Computed values

HSE06-D3(BJ) on r2SCAN+rVV10 geometries gives one O2 molecule on free-standing monolayer 1H-MoS2 with one Mo vacancy (in its physisorption well) (remark: the molecule can also react with the sheet) a net spin magnetic moment μ_s of 2 Bohr magnetons and a computed band gap at Γ for a periodic sheet of 80 atoms of 0.90 eV.